Relaxed structures from a DFT study of In on P's site near the interface of Al2O3 on In-terminated InP(001)

They can include metastable forms and reference structures, such as a clean host or a free molecule. Learned potentials proposed many of the starting structures, and made any amorphous part.

A periodic cell (Al116H4In113O196P95, charge +3, net moment 1 μB), relaxed in HSE06:
524
Lattice="11.8136 11.8136 0 -11.8136 11.8136 0 0.3338 0.4991 31.6408" pbc="T T T"
In -2.846 3.042 0.147
O 7.83 10.89 0.134
In -11.287 11.967 0.05
In 2.715 3.335 0.216
In -0.309 6.251 0.153
O -3.995 10.77 0.172
In -0.562 18.443 0.158
In 0.288 11.466 0.392
In 5.945 11.997 0.36
In 2.976 14.483 0.372
In -5.875 11.658 0.503
In -0.512 15.472 0.483
In -8.97 9.004 0.934
In -3.07 9.044 0.862
In 8.846 9.337 0.984
In 3.01 8.963 1.104
P 4.483 16.313 1.491
P 4.478 4.784 1.553
P -4.506 13.512 1.631
P -1.535 4.622 1.693
P 7.454 13.539 1.723
P 1.542 1.709 1.814
P -4.622 7.321 1.782
P 7.341 7.468 1.779
P 1.35 7.34 1.88
P 10.655 10.782 1.88
P 1.489 13.16 1.896
P 1.263 19.182 1.869
P -1.368 10.489 2.014
P 4.634 10.551 2.032
P -7.376 10.492 2.093
In -5.985 15.069 3.078
In 3.009 17.716 3.115
In -0.01 3.172 3.194
In -2.97 12.048 3.18
In 8.979 12.112 3.247
In 5.939 14.992 3.172
In -2.999 6.004 3.263
In 3.038 6.032 3.289
In 0.055 14.724 3.317
In 0.045 20.952 3.347
In -5.909 8.864 3.394
In 0.04 8.933 3.426
In 5.993 8.974 3.444
In -8.874 12.121 3.392
In 3.055 11.91 3.482
In -3.209 18.181 3.617
P 1.527 4.566 4.717
P -4.387 10.48 4.673
P 7.529 10.543 4.73
P 4.53 13.511 4.75
P -7.274 13.559 4.72
P -4.452 16.35 4.739
P 1.507 16.326 4.661
P 4.332 19.243 4.738
P -1.435 1.754 4.779
P -1.511 7.465 4.772
P 4.437 7.535 4.814
P -10.265 10.543 4.827
P -1.536 13.441 4.77
P 7.36 16.389 4.768
P -1.399 19.41 4.804
P 1.525 10.435 4.853
In 0.026 0.233 6.234
In 3 3.135 6.231
In 0.048 6.042 6.221
In -2.933 9.024 6.214
In -5.851 11.978 6.174
In 0.006 11.957 6.24
In 5.996 11.993 6.217
In 2.998 14.915 6.231
In 0.081 17.838 6.208
In 5.901 17.867 6.238
In -2.941 3.156 6.264
In 5.923 6.065 6.28
In -8.826 9.011 6.255
In 3.004 9.01 6.341
In 8.921 9.098 6.3
In -2.935 14.945 6.276
P 1.531 1.67 7.705
P -1.44 4.613 7.716
P 4.459 4.594 7.725
P 1.494 7.527 7.727
P -4.431 7.566 7.674
P 7.427 7.573 7.694
P -7.33 10.516 7.669
P -1.468 10.49 7.697
P 4.504 10.535 7.707
P 10.405 10.555 7.73
P -4.406 13.443 7.699
P 1.497 13.455 7.679
P 7.428 13.467 7.726
P -1.432 16.423 7.69
P 4.438 16.404 7.711
P 1.502 19.352 7.696
In 0.045 3.14 9.189
In -2.92 6.115 9.16
In 2.993 6.081 9.2
In -5.872 9.049 9.177
In 0.021 9.031 9.182
In 5.954 9.05 9.197
In -8.811 11.99 9.166
In -2.914 11.984 9.187
In 2.993 11.998 9.174
In 8.911 12.01 9.213
In -5.861 14.94 9.189
In 0.042 14.937 9.18
In 5.941 14.952 9.187
In -2.896 17.922 9.174
In 2.99 17.896 9.187
In 0.043 20.851 9.183
P 4.486 7.551 10.65
P -4.392 10.514 10.648
P 1.491 10.531 10.629
P -7.348 13.477 10.641
P -1.43 13.463 10.646
P 4.455 13.487 10.643
P -4.376 16.445 10.627
P 1.49 16.448 10.642
P 7.425 16.453 10.63
P 4.478 19.366 10.642
P 1.507 22.345 10.636
P 1.502 4.635 10.658
P -1.443 7.562 10.656
P 7.434 10.52 10.658
P 10.398 13.479 10.668
P -1.425 19.381 10.656
In 2.99 3.162 12.102
In 5.986 6.103 12.148
In -2.915 9.039 12.124
In 2.96 9.025 12.067
In 8.905 9.037 12.13
In -5.836 12.035 12.11
In 5.972 12.039 12.107
In -2.885 14.986 12.098
In 2.977 14.981 12.1
In 8.924 14.998 12.101
In 5.978 17.922 12.147
In 2.966 20.836 12.076
In 0.039 6.105 12.159
In 0.039 11.997 12.159
In 11.862 11.998 12.164
In 0.043 17.916 12.163
P -7.354 10.51 13.476
P 4.452 10.512 13.469
P 1.502 1.739 13.59
P -1.422 4.614 13.629
P 4.484 4.613 13.579
P -4.328 7.551 13.64
P 1.511 7.605 13.62
P -1.472 10.516 13.609
P 10.346 10.517 13.611
P -4.361 13.543 13.561
P 7.447 13.548 13.559
P 1.488 13.555 13.587
P -1.426 16.425 13.626
P 4.472 16.432 13.576
P -4.326 19.362 13.642
P 1.511 19.418 13.625
In -8.775 12.033 14.914
In 3.028 12.032 14.907
In 3.004 6.086 15.037
In -5.826 9.143 14.962
In 5.979 9.141 14.957
In 8.907 12.077 15.049
In 3 17.899 15.043
In -0.046 9.008 15.111
In -2.906 12.073 15.055
In -5.864 14.961 15.073
In 5.937 14.964 15.066
In -0.045 20.824 15.115
In 0.031 3.169 15.162
In -2.858 6.052 15.164
In 0.02 14.983 15.165
In -2.861 17.861 15.169
P 4.6 7.56 16.427
P 1.403 10.721 16.365
P 7.259 10.753 16.446
P 4.625 13.269 16.447
P 4.606 19.371 16.424
P 1.404 22.541 16.364
P -4.545 10.749 16.459
P -7.166 13.258 16.453
P 1.57 4.667 16.582
P -1.427 13.443 16.634
P 10.394 13.443 16.625
P -4.387 16.37 16.635
P 7.421 16.376 16.619
P 1.551 16.49 16.583
P -1.321 7.43 16.726
P -1.328 19.248 16.723
In 2.961 9.094 17.435
In 2.97 20.913 17.418
In -3.005 9.098 17.522
In 8.799 9.102 17.511
In -8.754 14.729 17.66
In 3.028 14.732 17.655
In -5.491 6.423 17.947
In 6.314 6.419 17.952
In 0.322 0.447 18.148
In 0.315 12.25 18.143
In 8.824 14.782 18.129
In -2.991 14.772 18.157
O 1.485 19.757 18.332
In 0.48 6.147 18.432
O 1.486 7.933 18.354
In 6.029 12.152 18.444
In 0.466 17.976 18.435
In -5.768 12.15 18.463
O -4.526 8.098 18.588
O 7.274 8.104 18.574
O 1.498 2.032 18.773
O 1.477 13.839 18.784
O 7.735 13.224 19.128
O -4.065 13.211 19.171
O -7.385 15.119 19.165
O 4.407 15.133 19.15
H -2.215 4.014 19.264
O -9.122 10.133 19.271
O 2.673 10.127 19.288
O -3.2 10.221 19.338
O 8.608 10.225 19.323
H -2.218 15.814 19.295
O 3.349 5.973 19.668
Al 1.299 8.984 19.734
O 3.332 17.797 19.662
Al 1.307 20.816 19.706
O -6.179 10.26 19.794
O 5.619 10.257 19.788
O -7.492 12.496 19.771
O 4.304 12.494 19.755
O 0.669 4.6 19.902
Al -4.687 9.288 19.899
Al 7.117 9.292 19.885
O 0.643 16.402 19.894
O 6.035 17.635 19.949
Al 4.569 4.811 20.003
O -0.4 9.351 19.988
Al 4.556 16.639 19.988
O -5.77 17.628 19.954
O -0.394 21.168 19.966
O -0.318 11.793 20.061
O 11.51 11.795 20.062
Al 1.103 2.924 20.229
Al 1.081 14.734 20.239
Al -1.741 10.645 20.307
Al 10.079 10.656 20.286
Al -7.848 10.843 20.3
Al 3.953 10.843 20.303
O -0.103 6.955 20.62
O -0.112 18.764 20.596
Al 4.337 14.054 20.727
Al -7.451 14.039 20.76
Al 7.926 13.255 20.932
O -0.423 2.471 21.003
Al -3.878 13.242 20.981
Al 3.047 6.8 21.132
O 2.247 8.329 21.091
O 6.211 14.02 21.119
O -0.423 14.275 21.065
Al 3.037 18.619 21.129
O 2.24 20.146 21.065
O 2.573 2.93 21.222
O -5.584 13.998 21.164
O 2.561 14.757 21.212
O -2.313 12.266 21.343
O 9.491 12.276 21.297
Al 0.404 5.502 21.384
O -4.687 8.243 21.376
O 7.123 8.232 21.356
Al 0.395 17.315 21.369
Al -5.647 6.723 21.509
Al 6.166 6.71 21.515
Al -0.873 8.341 21.487
Al -0.864 20.161 21.464
O -2.265 9.548 21.597
O -7.09 15.828 21.595
O 4.707 15.85 21.584
O -2.265 21.358 21.566
Al -0.456 12.574 21.74
Al 11.352 12.605 21.746
O -3.303 14.876 21.729
O 8.496 14.891 21.682
O -8.661 10.668 21.951
O 3.139 10.669 21.97
Al -1.589 3.263 22.114
O 2.071 5.649 22.133
O 4.505 6.895 22.123
O 7.268 11.998 22.127
Al -5.138 15.494 22.137
Al 6.664 15.52 22.108
O 2.057 17.468 22.126
O 4.501 18.717 22.114
O -4.517 12.007 22.217
Al -1.581 15.076 22.175
O 4.227 13.017 22.337
O -0.936 4.897 22.389
O -7.559 12.991 22.38
O -0.929 16.718 22.392
O -10.605 12.731 22.544
O -4.922 17.26 22.547
O 6.877 17.282 22.55
Al 3.031 4.073 22.579
O -1.988 7.399 22.622
Al 8.443 8.577 22.631
Al 2.131 9.265 22.606
O 1.193 12.741 22.558
Al 3.038 15.903 22.567
O -1.98 19.213 22.605
Al 2.136 21.09 22.571
Al -3.369 8.593 22.673
O 0.311 9.067 22.669
O 0.318 20.88 22.651
Al 5.91 12.931 22.769
Al -5.886 12.92 22.86
Al 8.919 11.549 22.969
Al -2.874 11.566 23.044
Al -8.995 12.128 23.006
Al 2.814 12.154 22.982
O -0.98 11.503 23.207
O 10.813 11.487 23.163
O -0.888 2.345 23.456
Al -1.631 6.028 23.628
O -0.889 14.229 23.567
O -5.325 14.525 23.615
O 6.442 14.532 23.562
Al -1.609 17.857 23.625
O 1.573 3.731 23.747
O 1.598 15.547 23.747
O 2.887 19.962 23.732
O 2.865 8.112 23.762
O 8.502 10.003 23.798
Al 0.969 2.06 23.927
O 4.107 4.743 23.872
Al 3.777 6.557 23.938
O -3.275 10.013 23.86
O 4.102 16.58 23.884
Al 3.829 18.42 23.933
Al -0.068 22.065 23.927
O 7.587 7.716 23.998
O -4.223 7.753 24.032
Al -0.074 10.234 23.96
Al 0.961 13.885 23.951
O 8.784 12.94 24.14
O 1.748 10.328 24.228
Al -4.631 17.847 24.233
O 1.763 22.186 24.177
Al -4.669 6.073 24.252
O -2.996 12.939 24.259
O -2.95 5.249 24.467
O 6.086 12.297 24.544
O -2.908 17.026 24.464
O -0.168 6.377 24.591
O -9.051 13.024 24.566
O 2.744 13.019 24.554
O -0.133 18.203 24.568
O -5.685 12.305 24.664
Al 1.118 5.121 24.824
O 5.285 6.847 24.823
Al -4.505 13.6 24.85
Al 7.287 13.58 24.756
Al 1.169 16.967 24.783
O 5.31 18.742 24.823
Al 10.235 13.505 25.089
Al 2.35 8.957 25.223
Al 8.152 8.989 25.225
Al -1.556 13.542 25.189
Al 2.383 20.826 25.181
O 2.547 5.977 25.342
Al -3.654 9.003 25.292
O 2.568 17.886 25.315
O 0.208 1.487 25.407
O -0.841 9.611 25.421
Al 5.001 16.29 25.364
Al -6.808 16.381 25.37
O -5.063 16.609 25.439
O 6.713 16.595 25.403
O -0.853 21.424 25.368
O 6.325 9.59 25.513
O 0.232 13.318 25.469
O -5.448 9.628 25.637
O -2.382 19.448 25.715
O -2.412 7.651 25.792
Al -0.471 19.622 25.816
Al -3.374 4.169 25.898
Al -0.509 7.777 25.868
Al -3.321 16.006 25.926
O -1.679 3.361 25.99
Al -6.416 8.217 26.044
Al 5.359 8.201 25.968
Al 6.07 11.265 25.965
Al 3.677 13.157 26.041
Al -5.712 11.297 26.127
Al -8.132 13.22 26.065
O -7.223 14.8 26.139
O -1.614 15.206 26.135
O 7.758 14.335 26.214
O 4.518 14.755 26.171
O 3.684 8.735 26.338
O -8.102 8.839 26.308
O -3.978 14.362 26.313
O 1.217 20.201 26.324
O 0.982 4.313 26.417
O 1.195 8.329 26.375
O 1.091 16.172 26.392
O 9.702 12.328 26.478
O -2.064 12.364 26.637
O 4.561 11.768 26.712
O 8.544 9.772 26.822
Al 10.237 10.575 26.825
O -7.212 11.88 26.823
O -3.227 9.8 26.904
Al -1.543 10.549 26.887
O 4.469 17.139 26.937
Al 0.744 1.022 26.97
O 4.431 5.368 26.963
Al 0.741 12.817 27.019
Al 2.616 17.118 27.013
Al 2.557 5.107 27.082
Al -0.442 3.625 27.222
O -0.78 6.558 27.205
Al -2.548 6.677 27.25
O -5.266 7.478 27.239
O 6.467 7.56 27.241
O -0.747 18.376 27.171
Al -2.503 18.538 27.201
O 0.232 23.038 27.193
O 0.25 11.211 27.279
O 6.943 12.06 27.336
O 2.408 13.179 27.348
O -9.426 13.256 27.319
Al -0.285 15.488 27.27
O -3.26 5.091 27.451
O -4.847 12.132 27.51
O -3.216 16.952 27.457
Al 8.391 13.129 27.559
Al 2.557 8.078 27.715
Al -3.392 13.176 27.677
Al 2.596 20.027 27.687
Al 4.699 15.408 27.913
Al -7.075 15.513 27.873
O -0.272 2.037 28.035
O 1.896 6.431 28.076
O -0.155 13.896 28.142
O 1.908 18.39 28.06
Al 5.451 6.407 28.219
Al 7.573 8.965 28.162
Al 5.522 18.137 28.208
O 3.007 3.824 28.329
Al -4.128 8.933 28.264
O -1.003 9.472 28.43
O 2.982 15.898 28.404
O 4.154 19.411 28.446
O -1.05 21.34 28.369
Al 0.246 6.158 28.538
Al 5.478 11.894 28.486
Al 0.268 18.098 28.535
O 4.1 7.587 28.563
O 5.963 9.821 28.577
Al -6.431 12.266 28.582
O 4.805 13.792 28.624
O 6.055 16.401 28.635
O -5.779 16.554 28.634
O -3.036 19.382 28.59
O -2.99 7.531 28.681
O -5.682 9.691 28.715
O -6.949 13.973 28.664
O 8.504 14.505 28.721
Al 0.391 22.244 28.722
O -0.172 4.462 28.806
Al 0.428 10.36 28.774
O 0.191 16.336 28.838
O 1.994 21.422 28.803
O 1.959 9.457 28.884
Al 3.191 13.21 28.948
Al -8.773 13.787 28.939
O -3.541 14.629 28.925
Al 7.803 16.058 28.889
Al -4.073 16.306 28.882
O 9.219 12.179 29.037
O 3.788 11.613 29.326
O -2.556 12.386 29.254
O -8.105 12.007 29.396
Al 10.67 13.075 29.392
Al -0.94 13.093 29.541
Al -6.654 8.534 29.553
Al 5.166 8.591 29.552
Al 1.698 15.616 29.575
Al -1.915 20.357 29.586
Al -1.776 8.418 29.672
O 8.371 9.635 29.666
O -3.26 9.651 29.745
O -0.311 7.151 29.803
O -0.394 19.084 29.756
O -5.789 7.027 29.928
O 6.14 7.162 29.901
Al -8.792 10.543 29.949
O -0.012 23.564 29.879
Al -3.749 11.285 30.036
Al 8.066 11.299 30.024
O 0.122 11.721 29.962
O 6.474 12.072 29.982
Al 2.988 10.293 30.067
O -5.342 12.131 30.073
O 2.2 14.002 30.127
O 1.725 2.197 30.152
Al 0.536 3.523 30.155
O -3.769 4.778 30.613
O -3.803 16.678 30.626
O -0.927 2.515 30.706
O -7.687 9.355 30.681
O 4.174 9.23 30.804
H -7.558 14.946 30.824
O -1.104 14.263 30.905
In -3.201 14.639 31.026
O 1.238 4.765 31.195
O 1.72 16.296 31.199
O -1.464 8.41 31.43
O -9.729 10.827 31.405
O -1.616 20.417 31.354
O 2.122 10.675 31.525
In -5.132 6.092 31.615
H 4.749 13.838 31.635
In -5.11 18.036 31.635
